Simulation summary

Calculations on an O atom (bonded to 2 Ga and 1 Zn; 3.57 Å from the defect) at an O vacancy holding one H (charge -1; as H on metal; the missing O was bonded to 2 Ga and 1 Zn; nearest metals Ga at 1.4 Å, Zn at 1.8 Å, Ga at 2.2 Å, Ga at 3.1 Å and Ga at 3.2 Å) in amorphous gallium zinc oxide with an atomic Ga:Zn ratio of 2:1 with r²SCAN (remark: not checked against measurements; a learned potential made the glass; metals trap two of the electrons; without the cell's charged background, about 0.2 eV higher per unit of positive charge; with the core hole its sign may differ) yield a ΔE_B(O 1s, initial state) with respect to the pristine-film O average of -0.25 eV and an initial-state O 1s core-level binding energy shift relative to the same atom in the defect-free structure of 0.07 eV.
With r²SCAN, we obtain for an O atom (bonded to 2 Ga and 2 Zn; 3.79 Å from the defect) at an O vacancy (charge 0; the missing O was bonded to 4 Zn; nearest metals Zn at 1.7 Å, Zn at 1.8 Å, Zn at 2.0 Å, Zn at 3.1 Å and Zn at 3.3 Å) in amorphous Ga-Zn oxide (Ga:Zn = 1:2) (remark: not checked against measurements; a learned potential made the glass; with the core hole its sign may differ) a ΔE_B(O 1s, initial state) with respect to the pristine-film O average of -0.08 eV and an initial-state O 1s core-level binding energy shift relative to the same atom in the defect-free structure of -0.44 eV.
With r²SCAN, we obtain for an O atom (bonded to 2 In and 1 Ga; 2.94 Å from the defect) at an O vacancy (charge +2; the missing O was bonded to 3 In; nearest metals In at 2.1 Å, In at 2.3 Å, In at 2.4 Å, In at 3.0 Å and In at 3.2 Å) in amorphous In-Ga-Zn oxide (In:Ga:Zn = 5:1:6) (remark: not checked against measurements; a learned potential made the glass; without the cell's charged background, about 0.2 eV higher per unit of positive charge; with the core hole its sign may differ) a ΔE_B(O 1s, initial state) with respect to the pristine-film O average of 0.36 eV and an initial-state O 1s core-level binding energy shift relative to the same atom in the defect-free structure of 0.27 eV.
With r²SCAN, we obtain for an O atom (bonded to 1 In and 3 Zn; 3.74 Å from the defect) at an O vacancy (charge 0; the missing O was bonded to 1 In, 1 Ga and 1 Zn; nearest metals Ga at 1.7 Å, Zn at 1.9 Å, In at 2.4 Å, Zn at 3.0 Å and Zn at 3.5 Å) in amorphous indium gallium zinc oxide with an atomic ratio of In:Ga:Zn = 4:2:3 (remark: not checked against measurements; a learned potential made the glass; with the core hole its sign may differ) a ΔE_B(O 1s, initial state) with respect to the pristine-film O average of 0.03 eV and an initial-state O 1s core-level binding energy shift relative to the same atom in the defect-free structure of 0.07 eV.
With r²SCAN, we obtain for an O atom (bonded to 1 In and 2 Ga; 2.71 Å from the defect) at interstitial H (charge -1; as H on metal; nearest metals In at 1.8 Å, In at 3.0 Å, Ga at 3.1 Å, Ga at 3.2 Å and Ga at 3.2 Å) in amorphous In-Ga-Zn oxide (In:Ga:Zn = 1:4:1) (remark: not checked against measurements; a learned potential made the glass; usually not the lowest form at this charge; includes a lasting rearrangement of the glass; without the cell's charged background, about 0.2 eV higher per unit of positive charge; with the core hole its sign may differ) a ΔE_B(O 1s, initial state) with respect to the pristine-film O average of 0.39 eV and an initial-state O 1s core-level binding energy shift relative to the same atom in the defect-free structure of -0.07 eV.
With r²SCAN, we obtain for an O atom (bonded to 1 In, 1 Ga and 1 Zn; 2.15 Å from the defect) at interstitial H (charge -1; as a hydroxyl; nearest metals Ga at 2.6 Å, Ga at 2.7 Å, In at 2.9 Å, Ga at 3.0 Å and Ga at 3.4 Å) in amorphous InGaZnO₄ (remark: not checked against measurements; a learned potential made the glass; metals trap two of the electrons, and in HSE06 such forms are almost never as stable as charge +1; includes a lasting rearrangement of the glass; without the cell's charged background, about 0.2 eV higher per unit of positive charge; with the core hole its sign may differ) a ΔE_B(O 1s, initial state) with respect to the pristine-film O average of 0.00 eV and an initial-state O 1s core-level binding energy shift relative to the same atom in the defect-free structure of 0.15 eV.
With r²SCAN, we obtain for an O atom (bonded to 3 In and 1 Zn; 3.01 Å from the defect) at interstitial H (charge -1; as a hydroxyl; nearest metals In at 2.2 Å, In at 2.5 Å, Zn at 2.5 Å, In at 2.9 Å and Zn at 3.2 Å) in amorphous indium zinc oxide with an atomic In:Zn ratio of 2:1 (remark: not checked against measurements; a learned potential made the glass; it may ionize in a larger cell; metals trap two of the electrons, and in HSE06 such forms are almost never as stable as charge +1; without the cell's charged background, about 0.2 eV higher per unit of positive charge; with the core hole its sign may differ) a ΔE_B(O 1s, initial state) with respect to the pristine-film O average of -0.22 eV and an initial-state O 1s core-level binding energy shift relative to the same atom in the defect-free structure of 0.10 eV.
With r²SCAN, we obtain for an O atom (bonded to 2 In and 2 Zn; 2.59 Å from the defect) at an O vacancy holding one H (charge -1; as H on metal; the missing O was bonded to 1 Ga and 3 Zn; nearest metals Ga at 1.8 Å, Zn at 2.0 Å, Zn at 2.0 Å, Zn at 2.6 Å and In at 3.3 Å) in amorphous indium gallium zinc oxide with an atomic ratio of In:Ga:Zn = 1:3:6 (remark: not checked against measurements; a learned potential made the glass; it may ionize in a larger cell; metals trap two of the electrons, and in HSE06 such forms are almost never as stable as charge +1; without the cell's charged background, about 0.2 eV higher per unit of positive charge; with the core hole its sign may differ) a ΔE_B(O 1s, initial state) with respect to the pristine-film O average of -0.36 eV and an initial-state O 1s core-level binding energy shift relative to the same atom in the defect-free structure of -0.28 eV.
Calculations on an O atom (bonded to 1 In, 2 Ga and 1 Zn; 3.02 Å from the defect) at interstitial H (charge +1; as a hydroxyl; nearest metals Ga at 2.4 Å, Ga at 2.5 Å, Ga at 2.6 Å, In at 2.8 Å and Zn at 2.8 Å) in amorphous indium gallium zinc oxide with an atomic ratio of In:Ga:Zn = 2:3:1 with r²SCAN (remark: not checked against measurements; a learned potential made the glass; without the cell's charged background, about 0.2 eV higher per unit of positive charge; with the core hole its sign may differ) yield a ΔE_B(O 1s, initial state) with respect to the pristine-film O average of 0.33 eV and an initial-state O 1s core-level binding energy shift relative to the same atom in the defect-free structure of -0.01 eV.
With r²SCAN, we obtain for an O atom (bonded to 4 In; 2.88 Å from the defect) at an O vacancy holding one H (charge +1; as H on metal; the missing O was bonded to 4 In; nearest metals In at 2.0 Å, In at 2.3 Å, In at 2.4 Å, In at 2.5 Å and In at 3.3 Å) in amorphous indium gallium oxide with an atomic In:Ga ratio of 2:1 (remark: not checked against measurements; a learned potential made the glass; includes a lasting rearrangement of the glass; without the cell's charged background, about 0.2 eV higher per unit of positive charge; with the core hole its sign may differ) a ΔE_B(O 1s, initial state) with respect to the pristine-film O average of -0.03 eV and an initial-state O 1s core-level binding energy shift relative to the same atom in the defect-free structure of 0.01 eV.
Calculations on an O atom (bonded to 3 Ga; 3.48 Å from the defect) at an O vacancy (charge +2; the missing O was bonded to 3 Ga; nearest metals Ga at 1.9 Å, Ga at 2.4 Å, Ga at 2.7 Å, Ga at 3.0 Å and Ga at 3.2 Å) in amorphous Ga₂O₃ with r²SCAN (remark: not checked against measurements; a learned potential made the glass; without the cell's charged background, about 0.2 eV higher per unit of positive charge; with the core hole its sign may differ) yield a ΔE_B(O 1s, initial state) with respect to the pristine-film O average of 0.26 eV and an initial-state O 1s core-level binding energy shift relative to the same atom in the defect-free structure of -0.42 eV.
With r²SCAN, we obtain for an O atom (of a hydroxyl; neighbours Ga at 1.88 Å (which has 5 O), In at 2.59 Å (6 O); H at 0.968 Å; 0.97 Å from the defect) at interstitial H (charge +1; as a hydroxyl; nearest metals Ga at 2.4 Å, Zn at 2.6 Å, In at 3.0 Å, Ga at 3.1 Å and Zn at 3.3 Å) in amorphous indium gallium zinc oxide with an atomic ratio of In:Ga:Zn = 1:3:2 (remark: not checked against measurements; a learned potential made the glass; without the cell's charged background, about 0.2 eV higher per unit of positive charge; with the core hole its sign may differ) a ΔE_B(O 1s, initial state) with respect to the pristine-film O average of 0.30 eV and an initial-state O 1s core-level binding energy shift relative to the same atom in the defect-free structure of 1.09 eV.